Calculated properties

We ran r2SCAN meta-GGA on AlN:O in the held-flat layered hexagonal structure, O on 6.25% of anion sites, compensating cation vacancies on 2.08% of cation sites (clamped to the wurtzite phase's (0001) plane at -1% biaxial strain, Al47N45O3 cell) (remark: not checked against measurements) and found that its energy referenced to the wurtzite film is 486.5 meV per formula unit.

We ran DFT (PBEsol) on layered hexagonal (held flat) GaN with Zn on 16.7% of the cation sites and Zr on 16.7% of the cation sites (clamped to the wurtzite phase's (0001) plane at +2% biaxial strain, one quasi-random Ga32Zn8Zr8N48 cell) (remark: not checked against measurements) and found that its energy referenced to the wurtzite film is 260.1 meV per formula unit.

When layered hexagonal (held flat) GaN with Zn on 8.33% of the cation sites and Hf on 8.33% of the cation sites (clamped to the wurtzite phase's (0001) plane at 0% biaxial strain, one quasi-random Ga40Zn4Hf4N48 cell) is calculated with r2SCAN+rVV10 (remark: not checked against measurements), the energy referenced to the wurtzite film is 451.1 meV per formula unit.

We ran r2SCAN+rVV10 on AlN in the flat-layer P6_3/mmc-type hexagonal structure (planarity imposed), with Ca on 16.7% and Zr on 16.7% of cation sites (epitaxial constraint: wurtzite-phase (0001), biaxial strain +1%, single quasirandom configuration, Al32Ca8Zr8N48) (remark: not checked against measurements) and found that its energy referenced to the wurtzite film is 250.1 meV per formula unit.

We ran DFT-LDA on AlN in the flat-layer P6_3/mmc-type hexagonal structure (planarity imposed), with Zn on 16.7% and Ti on 16.7% of cation sites (epitaxial constraint: wurtzite-phase (0001), biaxial strain -1%, single quasirandom configuration, Al32Zn8Ti8N48) (remark: not checked against measurements) and found that its energy referenced to the wurtzite film is 371.4 meV per formula unit.

We ran HSE06 on r2SCAN+rVV10 geometries on layered hexagonal AlN doped with 33.3 cat% Y, held flat (epitaxial constraint: wurtzite-phase (0001), biaxial strain -3%, single quasirandom configuration, Al32Y16N48) (remark: not checked against measurements) and found that its energy referenced to the wurtzite film is 465.5 meV per formula unit.

When layered hexagonal (held flat) AlN with Y on 8.33% of the cation sites (clamped to the wurtzite phase's (0001) plane at -3% biaxial strain, one quasi-random Al44Y4N48 cell) is calculated with HSE06 on r2SCAN+rVV10 geometries (remark: not checked against measurements), the energy referenced to the wurtzite film is 608.1 meV per formula unit.

We ran r2SCAN meta-GGA on AlN in the flat-layer P6_3/mmc-type hexagonal structure (planarity imposed), with Ca on 8.33% and Ti on 8.33% of cation sites (epitaxial constraint: wurtzite-phase (0001), biaxial strain 0%, single quasirandom configuration, Al40Ca4Ti4N48) (remark: not checked against measurements) and found that its energy referenced to the wurtzite film is 373.1 meV per formula unit.

When layered hexagonal (held flat) GaN with Mg on 16.7% of the cation sites and Ti on 16.7% of the cation sites (clamped to the wurtzite phase's (0001) plane at -2% biaxial strain, one quasi-random Ga32Mg8Ti8N48 cell) is calculated with HSE06 on r2SCAN+rVV10 geometries (remark: not checked against measurements), the energy referenced to the wurtzite film is 497.8 meV per formula unit.

We ran DFT-LDA on layered hexagonal (held flat) Al0.75Sc0.25N with O on 6.25% of the anion sites and compensating vacancies on 2.08% of the cation sites (clamped to the wurtzite phase's (0001) plane at 0% biaxial strain, one quasi-random Al35Sc12N45O3 cell) (remark: not checked against measurements) and found that its energy referenced to the wurtzite film is 239.0 meV per formula unit.

When AlN in the flat-layer P6_3/mmc-type hexagonal structure (planarity imposed), with Ca on 8.33% and Zr on 8.33% of cation sites (epitaxial constraint: wurtzite-phase (0001), biaxial strain +2%, single quasirandom configuration, Al40Ca4Zr4N48) is calculated with HSE06 on r2SCAN+rVV10 geometries (remark: not checked against measurements), the energy referenced to the wurtzite film is 234.1 meV per formula unit.